DFT results

formula, space group, system, functional, remark, result, observed
Cu5Zn4Ga, "P4/mmm, no. 123", -, HISS, -, density of states within about 0.2 eV of the Fermi level 0.183 states/eV per atom, -
V2IrNi2Si4, "P3m1, no. 156", +1% uniaxial strain along [0001], rMS-RPBEl, -, net magnetic moment 0.2 μB/atom, -
Mn4As3, C2/m, -, PET-OMat-S (machine-learned potential), not the ground state, formation energy -0.2 eV/atom, -
Mn6Fe3Co2Ni, Cc, -, HSEsol, -, calculated band gap 0.0 eV, -
Hf2PtS6, "C2/m, no. 12", at 6 GPa, r2SCAN+D3(BJ), -, volume 19 Å³/atom, -
CrTa2CN2, "I4/mmm, no. 139", -, DFT-PBEsol, -, formation energy -0.7 eV/atom, -
CaAgAuGeS4, "C2, no. 5", -, DFT-HSE06, -, mean electron effective mass 0.31 m_e, -
ordered Mg0.125Zn0.875O, "Cm, no. 8", -, DFT-PBEsol, -, formation energy -1.6 eV/atom, -
Mn2Co3Si, "Cmmm, no. 65", -, BEEF-vdW, -, net magnetic moment 1.5 μB/atom, -
ZrRhPdPt, "Pmmm, no. 47", -, RPA@PBEsol, doubtful: it includes the strain energy of another functional's geometry, formation energy -0.9 eV/atom, -
stannous sulfide, "P2_1/m, no. 11", +1% biaxial strain in the (001) plane, rev-vdW-DF2, -, "hole mass (harmonic mean over directions) 0.151 m_e; energy relative to the unstrained cell 1.254 meV/atom; mean in-plane stress, positive in tension 0.866 GPa", "unstrained SnS (orthorhombic, Pnma): hole mass 0.95 m_e (density-of-states)"
RuCo3Si8, "Cmmm, no. 65", at 12 GPa, DFT-r2SCAN, -, volume 12 Å³/atom, -
K2AgAuTe2, "C2/m, no. 12", -, DFT-r2SCAN, -, formation energy -0.7 eV/atom, -
CoPtNiSi3, Pmm2, -, PBEsol+DMFT, -, largest lasting moment of a d shell in the paramagnet 0.116 μB; largest instantaneous moment of a d shell 1.321 μB; mass enhancement of the quasiparticles 1.135, -
Al5Ag, "Pmma, no. 51", -, DFT-PBEsol, without LO-TO splitting, highest zone-center phonon frequency 327 cm-1, -
Al2SeSCl2, "Pm, no. 6", -2.4% uniaxial strain along [010], TASK, -, hole mass (harmonic mean over directions) 0.731 m_e; median energy of the optical transitions 9.670 eV, -